rock-salt zirconium nitride(001) surface (Fm3̄m), 6.9 Å thick film | DFT-PBE | surface energy 1.4 J m⁻²
PtSSe (P2₁/m), two-dimensional (2D) nanosheet, 1-layer-thick film | DFT-r2SCAN | IP 6.2 eV
AlGa₃N₂P₂ (Pm) | DFT-PBEsol | formation energy -0.5 eV per atom
Al₂NP(112̄0) surface (P3m1), 5.2 Å thick film | DFT (LDA) | EA 4.1 eV